| crystal | space group | functional | calculated E_g^dir [eV] |
|---|---|---|---|
| monoclinic La₂CuTiO₆ | No. 14 | HSE06 hybrid DFT | 3.34 |